bare Co(0001), ordered monolayer of the sulfonic acid C12H26O3S (R-SO3H → RSO3* + ½ H2, R = dodecyl), 3.81 molecules per nm², 1 per cell by rev-vdW-DF2 (remark: this kind of calculation missed its lab check) → d_SAM (top uncoated-surface atom to top adsorbate atom, excl. H) 12.8 Å
clean (100) surface of TiN, Cl atom (bonded to Si, and to Ti of the surface; Cl-Si 2.39 Å, Cl-surface Ti 2.50 Å; one of 2 alike) of intact adsorbed Si(nPr)Cl3, adsorption density 0.86 nm⁻² by PBEsol ΔSCF on r2SCAN+rVV10 geometries (remark: its lab check passed, but had no case like this; at best metastable, as a reacted form is lower; a bond of the surface opens) → Cl 2p3/2 binding energy (referenced to the Fermi level, calibrated to one measured line) 199.34 eV
gaseous Cr(tfac)3, tfac: trifluoroacetylacetonato by ωB97M-V//PBE0-D3(BJ) → spin multiplicity of the lowest-energy spin state 4
SiO2 (silica) in P3_121, no. 152, α-quartz type, under purely uniaxial tensile stress along [10-1-1] by r2SCAN (remark: the indices depend on the axes' setting, which may be turned 180° about c from the usual one) → frequency of the softest non-translational phonon mode in a small supercell under 4.4% tensile strain (negative values denote imaginary modes) 0.74 THz
RuAl in Pm-3m, randomly placed Mo atoms on Al sites, 2.8 per 100 lattice sites, or 6% of the Al sites, atoms at rest, averaged over directions by LDA + Kubo-Greenwood on PBEsol geometries (remark: not checked against measurements) → electrical resistivity in the T → 0 limit 14.9 μΩ-cm, residual resistivity per unit defect concentration 5.3 μΩ cm per % of sites
tetragonal (P42/nmc) ZrO2 doped with Si on 3.12% of the cation sites, plus uncompensated vacancies on 1.56% of the O sites, fully relaxed Zr31SiO63 supercell, one special quasi-random structure by HSE06 (remark: the same calculation in r2SCAN+rVV10 missed its lab check) → average clamped static dielectric constant 43.9, smallest principal component of the clamped static dielectric tensor 20.5, middle principal static relative permittivity at fixed strain 52.9, greatest principal value of the static relative permittivity tensor at zero strain change 58.4
amorphous hydrogenated silicon carbonitride (a-SiCN:H) containing 39 at.% hydrogen (Si36N22C28H54 model), reaction Si-CH3 + CH3OH → Si-OCH3 + CH4 of one molecule with one Si-CH3 bond, at one 1.87 Å bond picked as typical, with the attacked Si bonded to 1 H and 3 C, and the leaving C to 3 H and 1 Si at angles of 105°, 113° and 114° to the bond, at the transition state by r2SCAN+rVV10 (remark: the glass is a bond-switching model) → imaginary vibrational frequency with the remaining glass atoms frozen 1087 1/cm, Si(attacked)–C(leaving) distance 2.23 Å, distance between the attacked Si and the O of the molecule 2.05 Å, internuclear distance r from the transferred H to the O of the attacking molecule 1.21 Å, d(C_leaving–H_transferred) 1.38 Å
β-Si3N4 in P63/m, C on N's site next to C on N's site, charge -1, spin 1/2, on the N site with 3 Si at a mean 1.73 Å and the N site with 3 Si at a mean 1.73 Å, about C3h symmetry, nucleus: N with 3 Si at 1.70 to 1.74 Å, 2.89 Å from the atom with the most spin, mean of 3 alike by HSE06 (remark: this charge is never the stable one) → principal component of A(¹⁴N) with the smallest absolute value -1.71 MHz, principal component of A(¹⁴N) with the second-largest magnitude -2.69 MHz, largest-magnitude principal value of the ¹⁴N hyperfine tensor -2.83 MHz, part of the ¹⁴N hyperfine constant a_iso due to core-electron spin polarization -0.25 MHz
COOH(ads) → CO(ads) + OH(ads) on Ir(111) by r2SCAN+rVV10//rev-vdW-DF2 (remark: not checked against measurements) → ΔE_r (each adsorbed species calculated separately) -0.30 eV
ferroelectric Pca2_1 Hf0.5Zr0.5O2(111) film sandwiched between Ru(0001) electrodes under short-circuit conditions, 6 cation planes thick, ordered alloy, hcp Ru strained to fit the film, abrupt single-domain model, polarization counted from cubic fluorite, with La in place of all the outermost cations and 1/2 O removed for each outermost cation at its top interface, polarized away from the top interface by RPBE on r2SCAN+rVV10 geometries (remark: the same calculation in HSE06 missed its lab check) → electron barrier Φ_e at the interface with negative bound polarization charge 2.25 eV, conduction-band offset from the electrode Fermi level (P toward the interface) 1.75 eV, hole barrier Φ_h at the interface with negative bound polarization charge 1.85 eV, E_F − E_V at the interface that the polarisation points towards 2.35 eV
gas-phase dissociative ionization e⁻ + ZrCp2Me2 → ZrCp2Me + CH3⁺ + 2 e⁻ by B2GP-PLYP-D3(BJ)//ωB97X-D3(BJ) (remark: not checked against measurements) → thermochemical onset at 0 K 12.41 eV
subsurface interstitial H under the Si-terminated C54-TiSi2(111) surface, axes a < b < c, 1.5 H atoms/nm², most stable site 2.15 to 4.3 Å deep by r2SCAN+rVV10 on rescaled rev-vdW-DF2 geometries (remark: the same calculation in rev-vdW-DF2 missed its lab check on pure metals; the clean surface is partly reconstructed) → energy change per hydrogen atom absorbed from H2 gas (negative if energy is released) 0.58 eV, relative energy (on-surface hydrogen taken as zero) 0.90 eV
Al (aluminum) in Fm-3m, no. 225, substitutional Ni on the Al site at the maximum of the generalized stacking fault energy (GSFE) curve for 1/6[11-2] slip on the (111) plane by r2SCAN (remark: not checked against measurements) → segregation energy at the site closest to the fault plane (negative = bound) -0.015 eV, minimum segregation energy among sites near the fault, negative if attractive -0.032 eV, Δγ per 1% of sites (dilute random solution estimate) 0.3 mJ/m²
the gas-phase dissociation SiH2Me2 → SiHMe2 + H by B2GP-PLYP-D3(BJ)//ωB97X-D3(BJ) (remark: not checked against measurements) → 0 K bond dissociation energy 3.89 eV
slab model of the tetragonal Hf0.5Zr0.5O2 (001) surface (P42/nmc, free-standing, 8 cation layers), Miller indices referred to a 3.6 × 3.6 × 5.2 Å cell, alternating Hf and Zr planes, 2 O each replaced by 2 F per surface per 26 Å² cell by r2SCAN+rVV10 (remark: not checked against measurements; the film left that phase as it relaxed, and what it became depends on the search) → mean interplanar spacing of cation planes 1 and 2 over both film surfaces, indexed from each surface inwards 2.559 Å, mean interplanar spacing of cation planes 2 and 3 over both film surfaces, indexed from each surface inwards 2.537 Å, mean interplanar spacing of cation planes 3 and 4 over both film surfaces, indexed from each surface inwards 2.541 Å, mean interplanar spacing of cation planes 4 and 5 over both film surfaces, indexed from each surface inwards 2.539 Å
N on O's site in amorphous In-Ga-Zn oxide (In:Ga:Zn = 4:1:1), at an O site originally bonded to In at 2.05 Å, In at 2.18 Å, In at 2.26 Å, In at 2.46 Å, Fermi level at the conduction band minimum, against ½N2 and ½O2 by HISS (remark: a learned potential made the glass; not checked against measurements, and a related check on crystals missed; a single hole may be bound too weakly; one site in one model) → E^f (q = 0) 4.71 eV
polar Pca2₁ phase of HfO2 with 6.25 cat.% Gd and 6.25 cat.% Ta, stress-free, one Hf28Gd2Ta2O64 SQS, monodomain, 1 = long axis, 3 = polarization direction with fluorite as the nonpolar reference by r2SCAN+rVV10 (remark: not checked against measurements) → second-order elastic constant C11 392 GPa, second-order elastic constant C22 407 GPa, second-order elastic constant C33 391 GPa, second-order elastic constant C23 133 GPa, second-order elastic constant C13 117 GPa, second-order elastic constant C12 154 GPa
tetragonal SrTiO3 in I4/mcm, Cu on Ti's site, charge -2, spin 1/2, about C1 symmetry, nucleus: O with 1 Ti at 1.81 Å, 1 Cu at 2.10 Å and 4 Sr at 2.59 to 2.87 Å, 2.1 Å from the atom with the most spin, mean of 2 alike by HSE06 (remark: some of the distortion may be the host's own) → oxygen-17 hyperfine interaction tensor eigenvalue closest to zero -4.69 MHz, intermediate-magnitude principal value of the ¹⁷O hyperfine tensor -4.71 MHz, oxygen-17 hyperfine interaction tensor eigenvalue farthest from zero -12.3 MHz, core contribution to the ¹⁷O Fermi contact term 1.49 MHz
bare Ru(0001), Cl atom (bonded to Nb, and to Ru of the surface; one of 2 alike) of intact adsorbed NbCl5, coverage 0.99 per nm² by r2SCAN ΔSCF on r2SCAN+rVV10 geometries (remark: not checked against measurements) → core-level shift (CLS) of Cl 2p3/2, after addition of the surface's pre-adsorption work function, with respect to Cl bonded to Nb and 2.32 Å from its heavy neighbour in the free NbCl5 molecule -1.59 eV, initial-state part of the Cl 2p3/2 shift (relative to Cl bonded to Nb in gaseous NbCl5, 2.32 Å from its heavy neighbour, after adding the adsorbate-free surface's work function) 0.78 eV, final-state (screening) part of the Cl 2p3/2 shift (relative to Cl bonded to Nb in gaseous NbCl5, 2.32 Å from its heavy neighbour, after adding the adsorbate-free surface's work function) -2.37 eV
non-crystalline InGaZnO4, O atom (of a hydroxyl; neighbours Zn at 2.04 Å (which has 5 O), Ga at 2.17 Å (6 O), In at 2.32 Å (6 O); H at 0.986 Å; 0.99 Å from the defect) at interstitial H (charge +1; as a hydroxyl; nearest metals Zn at 2.2 Å, In at 2.6 Å, Ga at 2.7 Å, In at 2.8 Å and Ga at 2.9 Å) by r2SCAN (remark: such values missed their lab check; a learned potential made the glass) → ¹⁷O C_Q -4.89 MHz, EFG tensor asymmetry 0.53
aqueous [Mn(H2O)6]²⁺, octahedral, sextet by B3LYP-D4/C-PCM with no outer waters → highest harmonic frequency 3829 1/cm
step with initial state cyclo[CCCCH(O)CHCH]* and final state CCHCHCH(O)CC* on Mo (321) by harmonic transition-state theory on RPBE//rev-vdW-DF2 (remark: the barrier may be too low, as DFT didn't follow the whole path) → log10(k_f/s⁻¹) at 200 °C 6.3, log10(k_f/s⁻¹) at 300 °C 7.5, log10(k_f/s⁻¹) at 400 °C 8.3, 300 °C reverse rate constant, log10(k/s⁻¹) 3.0
dissociation of an isolated CFCl3 molecule into CFCl2 and Cl⁻ upon capture of a free electron by ωB97M-V//ωB97X-D3(BJ) (remark: not checked against measurements) → thermochemical onset at 0 K -0.35 eV
Au(111) whose terrace holds 0.9 Cl atoms per nm², etch step *AuCl + *Cl → AuCl2(g) (the Au is an adatom, and takes Cl from the terrace), lateral cell area of 1.16 nm² by transition-state theory on r2SCAN+rVV10 (remark: not checked against measurements; the products lie above the transition state; the saddle may be that of another motion) → log10 k for crossing the barrier at 25 °C (k in s⁻¹) 9.7, log10 k for crossing the barrier at 250 °C (k in s⁻¹) 10.9, log10 k for crossing the barrier at 600 °C (k in s⁻¹) 11.5
In-Ga-Zn oxide (amorphous, 10:1:1 metal atomic ratio), In atom (bonded to 5 O; to 6 O without the defect; 2.31 Å from the defect) at an O vacancy (charge +2; the missing O was bonded to 2 In, 1 Ga and 1 Zn; nearest metals Zn at 1.9 Å, In at 2.3 Å, In at 2.5 Å, Ga at 2.5 Å and Ga at 3.6 Å) by r2SCAN (remark: such values missed their lab check, which had only other elements; a learned potential made the glass) → ¹¹⁵In C_Q 319 MHz, EFG tensor asymmetry 0.46
the gas-phase reaction GaH3 → GaH2 + H by r2SCAN-D4//PBE0-D3(BJ) (remark: not checked against measurements) → bond-breaking enthalpy at 298 K 327.6 kJ/mol
Ge–Si bond oxidation by peracetic acid in water (GeH(SiH3)F–SiH3 cluster model of SiGe), 3 more waters included explicitly, 1 mol dm⁻³ etchant, oxidation proceeds stepwise by B3LYP-D4/C-PCM (remark: this method missed its lab check; ωB97M-V's barriers for Ge and SiGe are far above those from measured etch rates) → free energy rise between the two structures that determine the ωB97M-V barrier (25 °C) 76.8 kJ/mol
ZnO in the P63mc structure containing 8.8×10²⁰ niobium impurities per cubic centimeter on 2.08% of the zinc lattice positions, periodic array of neutral dopants, at the undoped r2SCAN lattice, site symmetry m, no spin-orbit coupling by TASK on r2SCAN geometries (remark: the same calculation in HSE06 missed its lab check; another form is close in energy, and other methods may prefer it; dopant states pin the Fermi level, so the carrier count is an estimate) → optical effective mass of the conduction electrons 0.489 m₀, Drude plasma frequency 2.02 eV
(Ca, Hf)-codoped w-Al0.75Sc0.25N with Ca on 4.17% and Hf on 4.17% of cation sites, fully relaxed Al32Sc12Hf2Ca2N48 supercell, one special quasi-random structure by PBEsol → static dielectric constant in the c-plane, strain-clamped 10.04, κ_33 (static, fixed strain) 13.82
slab model of the orthorhombic Pca21 HfO2 (100) surface (free-standing, 6 cation layers), 2 Y_Hf (top cation layer) + 1 V_O per 1×2 cell, cell area 51 Å², clean slab, polar axis ∥ [001] by one-shot HSE06 on r2SCAN+rVV10 orbitals and geometries (remark: not checked against measurements; the doped film is only metastable; the k-mesh can miss a band edge) → ionization energy (IE) on the side nearer the dopant atoms 7.26 eV, E_vac − E_VBM at the far surface 8.45 eV, electron affinity (E_vac − E_C), near-dopant face 1.97 eV, depth of the conduction band minimum below the vacuum level of the far face 3.16 eV, calculated band gap E_g (counting any surface states) 5.29 eV
gaseous V(O)Me3, name: trimethyloxovanadium by B2GP-PLYP-D3(BJ)//ωB97X-D3(BJ) (remark: not checked against measurements) → adiabatic IE with rearrangement upon ionization 7.69 eV, electron affinity at the fixed neutral geometry 0.47 eV, AEA 1.11 eV, VDE of the anion 1.42 eV
the reaction CNH* → NH* + C* on Si-terminated PtSi(011) (axes b < a < c) by rev-vdW-DF2 (remark: this method missed its lab check; the surface itself rearranges) → energy barrier for the surface reaction from the adsorbed initial state 2.19 eV